## HF₂⁻-mediated Si–Si scission of SiH₃-SiH₃ (a cluster representing silicon) in aqueous medium, 2 additional explicit water molecules, 1 M etchant, associative mechanism, second alternative to the lowest pathway found
LC-ωPBE-D3(BJ)/SMD//B3LYP-D4 results
remark: this method missed its lab check
Gibbs energy barrier at 25 °C (largest rise from the reactants or any minimum reached first): 117.3 kJ/mol

## Si-O bond cleavage in Si(OH)₂-O of ring Si(OH)₂O(SiH₂O)₄ by H₂F₃⁻ in water (SiO₂ cluster model), 3 additional explicit H₂O, etchant at 1 mol L⁻¹, associative reaction path
PBE0-D3(BJ)/SMD//B3LYP-D4 results
remark: this method missed its lab check
Gibbs energy barrier at 25 °C (largest rise from the reactants or any minimum reached first): 44.1 kJ/mol
log10 of the Eyring rate per bond in s⁻¹ (25 °C, 1 mol/L of etchant): 5.1

## aqueous oxidation of the Ge-Si bond of GeH2-Si on an edge of a ten-atom cage cut from silicon and capped with H, as on a (100) face, with Si elsewhere (a cluster model of SiGe) by H2O2, 3 extra explicit H2O, [etchant] = 1 M, multistep oxidation pathway
ωB97M-V/C-PCM//B3LYP-D4 results
remark: this method missed its lab check; ωB97M-V's barriers for Ge and SiGe are far above those from measured etch rates
Gibbs energy barrier at 25 °C (largest rise from the reactants or any minimum reached first): 143.8 kJ/mol
log10 of the Eyring rate per bond in s⁻¹ (25 °C, 1 mol/L of etchant): -12.4

## aqueous-phase Si–O bond scission in the SiO₂ cluster model Si(OSiH₃)₂F-OSiH₃ by CH3COOH, 3 additional explicit H₂O, etchant at 1 mol L⁻¹, associative reaction path
PBE0-D3(BJ)/SMD//B3LYP-D4 results
remark: this method missed its lab check
Gibbs energy barrier at 25 °C (largest rise from the reactants or any minimum reached first): 85.0 kJ/mol
log10 of the Eyring rate per bond in s⁻¹ (25 °C, 1 mol/L of etchant): -2.1

## HF-induced splitting of Ge(SiH₃)(OH)₂-SiH₃ (SiGe model cluster) at its Ge–Si bond under aqueous conditions, microsolvated by 4 additional H2O, c(etchant) = 1 mol/L, direct path without an adduct
ωB97M-V/SMD//B3LYP-D4 results
remark: this method missed its lab check; ωB97M-V's barriers for Ge and SiGe are far above those from measured etch rates
Gibbs energy barrier at 25 °C (largest rise from the reactants or any minimum reached first): 147.1 kJ/mol
log10 of the Eyring rate per bond in s⁻¹ (25 °C, 1 mol/L of etchant): -13.0
log10 of the second-order Eyring rate constant per bond in L mol⁻¹ s⁻¹ (25 °C, dilute limit): -13.0

## H₃PO₄-induced splitting of SiF₃-OSi(OH)₃ (SiO₂ model cluster) at its Si–O bond under aqueous conditions, etchant at 1 mol/L, no additional explicit waters, associative path
ωB97M-V/C-PCM//B3LYP-D4 results
remark: this method missed its lab check
Gibbs energy barrier at 25 °C (largest rise from the reactants or any minimum reached first): 59.6 kJ/mol
log10 of the Eyring rate per bond in s⁻¹ (25 °C, 1 mol/L of etchant): 2.4

## OH⁻/N(CH₃)₄⁺ etching of the Si-H bond of the SiH(GeH₃)₂-H cluster (model for SiGe) in water, microsolvated by 3 additional H2O, c(preassociated etchant) = 1 mol/L, competing associative path, not the lowest path found
LC-ωPBE-D3(BJ)/SMD//B3LYP-D4 results
remark: this method missed its lab check
Gibbs energy barrier at 25 °C (largest rise from the reactants or any minimum reached first): 77.2 kJ/mol

## Si-Br bond breaking on halogen-etched silicon with H2O as the attacking species (Si(SiH₃)₃-Br cluster, aq.), direct mechanism in pure water, no adduct, 4 extra explicit H2O, alternative to the lowest-energy path found
ωB97M-V/C-PCM//B3LYP-D4 results
remark: this method missed its lab check; rough, as a constrained structure stands in for a saddle
Gibbs energy barrier at 25 °C (largest rise from the reactants or any minimum reached first): 39.8 kJ/mol

## reaction Ge(GeH₃)(OH)₂-GeH₃ + H2O (Ge-Ge cleavage, aqueous, Ge cluster model), 1 extra explicit H2O, pure water, direct path, no adduct
ωB97M-V/C-PCM//B3LYP-D4 results
remark: this method missed its lab check; ωB97M-V's barriers for Ge and SiGe are far above those from measured etch rates
Gibbs energy barrier at 25 °C (largest rise from the reactants or any minimum reached first): 153.2 kJ/mol
log10 of the Eyring rate per bond in s⁻¹ (25 °C, in pure water): -14.0

## the aqueous cleavage of the Si-O bond of Si(OH)2F-OH by water, 3 further explicit waters, in pure water, associative path
DLPNO-CCSD(T)/CBS//B3LYP-D4 plus ωB97M-V/SMD solvation results
remark: this method missed its lab check
Gibbs energy barrier at 25 °C (largest rise from the reactants or any minimum reached first): 70.7 kJ/mol
log10 of the Eyring rate per bond in s⁻¹ (25 °C, in pure water): 0.4

## aqueous cleavage of the Si-O bond of Si(OH)3-OB(OH)3⁻ (a cluster model of borosilicate glass) by HO2⁻ (keeping its O-O bond), 3 additional explicit waters, etchant concentration 1 mol/L, associative mechanism, alternative to the lowest-energy path located
LC-ωPBE-D3(BJ)/SMD//B3LYP-D4 results
remark: this method missed its lab check; continuum solvation is poor at so high a charge
Gibbs energy barrier at 25 °C (largest rise from the reactants or any minimum reached first): 71.0 kJ/mol

## oxidative attack of H₂O₂ on the Si–Ge bond of the SiF₃–Ge(GeH₃)₃ cluster model of SiGe in water, 3 extra explicit H2O, [etchant] = 1 M, multistep oxidation pathway
ωB97M-V/C-PCM//B3LYP-D4 results
remark: this method missed its lab check; ωB97M-V's barriers for Ge and SiGe are far above those from measured etch rates
Gibbs energy barrier at 25 °C (largest rise from the reactants or any minimum reached first): 73.3 kJ/mol
log10 of the Eyring rate per bond in s⁻¹ (25 °C, 1 mol/L of etchant): -0.1

## aqueous Sc-O scission with the HF/H₃O⁺ pair as the etchant (Sc(OH)₂(H₂O)-OSc(OH)₂(H₂O) cluster for Sc₂O₃), pathway via initial coordination of the entering group to the metal, an alternative to the lowest one located, 3 additional explicit waters, preassembled etchant at 1 mol/L
ωB97M-V/SMD//B3LYP-D4 results
remark: this method missed its lab check; the metal has fewer neighbors than in many solids, so may react far more easily than its film; the metal may hold too few waters; ωB97M-V's barriers on metals are below measured ones; forms with a further bridge, which can be much lower, were left out
Gibbs energy barrier at 25 °C (largest rise from the reactants or any minimum reached first): 55.1 kJ/mol

## scission of the In-O bond of In(OH)₂(H₂O)-OZn(OH)(H₂O)₂ by HF₂⁻ in aqueous medium, with In(OH)₂(H₂O)-OZn(OH)(H₂O)₂ a cluster model of an oxide of In, Ga, Zn or Sn such as IGZO or ITO, 1 M etchant, 3 extra explicit solvent waters, competing path to the lowest found, bond from metal to incoming group forms first
LC-ωPBE-D3(BJ)/SMD//B3LYP-D4 results
remark: this method missed its lab check; the metal has fewer neighbors than in many solids, so may react far more easily than its film; the metal may hold too few waters; ωB97M-V's barriers on metals are below measured ones; forms with a further bridge, which can be much lower, were left out
Gibbs energy barrier at 25 °C (largest rise from the reactants or any minimum reached first): 29.1 kJ/mol

## the aqueous oxidation of the Ge-Ge bond of Ge(GeH3)3-GeH3 (a cluster model of germanium) by H2SO5, 3 further explicit waters, etchant at 1 mol/L, its parts already together, one-step oxidation
ωB97M-V/C-PCM//B3LYP-D4 results
remark: this method missed its lab check; probably too high, as this functional overestimates saddles with a long O-O bond; ωB97M-V's barriers for Ge and SiGe are far above those from measured etch rates
Gibbs energy barrier at 25 °C (largest rise from the reactants or any minimum reached first): 157.8 kJ/mol
log10 of the Eyring rate per bond in s⁻¹ (25 °C, 1 mol/L of preassociated etchant): -14.9

## wet-etch step in which aqueous F⁻ breaks the Ge-O bond of Ge(OH)F₂-OSiH₃ (cluster model for SiGe oxide), 3 additional explicit waters, etchant concentration 1 mol/L, associative mechanism, alternative to the lowest-energy path located
ωB97M-V/SMD//B3LYP-D4 results
remark: this method missed its lab check
Gibbs energy barrier at 25 °C (largest rise from the reactants or any minimum reached first): 31.8 kJ/mol